We ran r2SCAN+D3(BJ) on TaS5 (space group P21/m) and found that its near-Fermi-level density of states (DOS, window half-width ≈ 0.4 eV) is 0.260 states/eV per atom.

When ZrPd6Bi intermetallic (space group P4/mmm) is calculated with r2SCAN-L, the near-Fermi-level density of states (DOS, window half-width ≈ 0.4 eV) is 0.437 states/eV per atom.

When neutral antisite Pt on the Ge sublattice in YPt2Ge (yttrium platinum germanide) (space group P6_3/mmc) (32-atom cell) is calculated with DFT (PBEsol), the near-Fermi-level density of states (DOS, window half-width ≈ 0.4 eV) is 0.449 states/eV per atom.

When Co7Ge2Si2 (space group P-6m2) is calculated with DFT (PBEsol), the near-Fermi-level density of states (DOS, window half-width ≈ 0.4 eV) is 1.140 states/eV per atom, the spin polarization around the Fermi energy is -18.92 % and the maximum local spin moment is 0.790 Bohr magnetons.

We ran DFT (r2SCAN) on Cd substituting for Ag (site 2 of 2) in MgAg6Bi (space group P-6m2) (1 in 18) and found that its near-Fermi-level density of states (DOS, window half-width ≈ 0.4 eV) is 0.316 states/eV per atom.

We ran SG4 on a neutral In vacancy in YScZnIn intermetallic (space group F-43m) (32-atom cell) and found that its near-Fermi-level density of states (DOS, window half-width ≈ 0.4 eV) is 0.838 states/eV per atom.

When a Sb dopant on a Se site (site 1 of 4) in S4 Se4 Ta1 W3 (space group Cm) (25% Sb) is calculated with rev-vdW-DF2, the near-Fermi-level density of states (DOS, window half-width ≈ 0.4 eV) is 0.251 states/eV per atom.

When a Li dopant on a Ga site (site 1 of 5) in ZnIn4Ga5 intermetallic (space group P1) (1 in 15) is calculated with hybrid DFT (HSE06), the near-Fermi-level density of states (DOS, window half-width ≈ 0.4 eV) is 0.352 states/eV per atom.

We ran DFT (PBEsol) on LaAg2Al2 intermetallic (space group I4/mmm) and found that its near-Fermi-level density of states (DOS, window half-width ≈ 0.4 eV) is 0.633 states/eV per atom.

When a Cu dopant on an Au site in Mg4La2PdAu intermetallic (space group Amm2) (1 in 4) is calculated with HISS, the near-Fermi-level density of states (DOS, window half-width ≈ 0.4 eV) is 0.469 states/eV per atom.

We ran DFT (PBEsol) on Cs2WOBrCl4 (space group I4mm) (remark: doubtful: the average over energy may be far from the value at the Fermi level itself, and can even change the other way) and found that its near-Fermi-level density of states (DOS, window half-width ≈ 0.4 eV) is 0.292 states/eV per atom.

When Ba2NiCu intermetallic (space group R3m) is calculated with DFT (LDA), the near-Fermi-level density of states (DOS, window half-width ≈ 0.4 eV) is 0.851 states/eV per atom.

When a Ga dopant on a Co site (next to 1 Cu, 1 In and 6 Sb) in In3Cu2Co2Sb3 (indium copper cobalt antimonide) (space group P3m1) (1 in 6) is calculated with DFT (PBEsol), the near-Fermi-level density of states (DOS, window half-width ≈ 0.4 eV) is 0.494 states/eV per atom.

When an Al dopant on a Zn site (14-fold site) in Cu4Zn8Sn intermetallic (space group C2/m) (1 in 16) is calculated with DFT (r2SCAN), the near-Fermi-level density of states (DOS, window half-width ≈ 0.4 eV) is 0.290 states/eV per atom.

When neutral antisite Al on the Y sublattice in ordered YGa1.5Al1.5 (space group Pmmm) (32-atom cell) is calculated with hybrid DFT (HSE06), the near-Fermi-level density of states (DOS, window half-width ≈ 0.4 eV) is 0.314 states/eV per atom.

We ran r2SCAN-L on Ca2ZrPd9 intermetallic (space group P4/mmm) and found that its near-Fermi-level density of states (DOS, window half-width ≈ 0.4 eV) is 0.626 states/eV per atom.

We ran rVV10 on a neutral Ti vacancy in ordered TiW0.5Mo0.5Te4 (space group P-6m2) (48-atom cell) and found that its near-Fermi-level density of states (DOS, window half-width ≈ 0.4 eV) is 0.392 states/eV per atom.

We ran SCAN+rVV10 on a neutral Si vacancy (site 4 of 6) in C7 Ge1 Si8 (space group Pmm2) (32-atom cell) and found that its near-Fermi-level density of states (DOS, window half-width ≈ 0.4 eV) is 0.135 states/eV per atom.

When Pd substituting for Ni (site 2 of 3) in Y2Ni4GeSb3 (space group C222) (1 in 12) is calculated with hybrid DFT (HSE06), the near-Fermi-level density of states (DOS, window half-width ≈ 0.4 eV) is 0.341 states/eV per atom.

When K2HfTaO6 (potassium hafnium tantalum oxide) (space group Fm-3m) is calculated with AM05, the near-Fermi-level density of states (DOS, window half-width ≈ 0.4 eV) is 0.482 states/eV per atom.

We ran hybrid DFT (HSE06) on neutral antisite Pd on the Al sublattice (12-fold site) in YPdAl5 intermetallic (space group P4/mmm) (28-atom cell) and found that its near-Fermi-level density of states (DOS, window half-width ≈ 0.4 eV) is 0.227 states/eV per atom.

When neutral antisite Mg on the In sublattice (4-fold site) in MgSnIn4Se8 (magnesium tin indium selenide) (space group R3m) (28-atom cell) is calculated with optPBE-vdW, the near-Fermi-level density of states (DOS, window half-width ≈ 0.4 eV) is 0.197 states/eV per atom.

We ran DFT (r2SCAN) on a S dopant on an As site (site 1 of 2) in As3 In5 N2 (space group Imm2) (1 in 9) and found that its near-Fermi-level density of states (DOS, window half-width ≈ 0.4 eV) is 0.115 states/eV per atom.

When a neutral Bi-on-Sc antisite (site 2 of 3) in Sc5BiTe4 (space group Immm) (30-atom cell) is calculated with DFT (PBEsol), the near-Fermi-level density of states (DOS, window half-width ≈ 0.4 eV) is 0.670 states/eV per atom.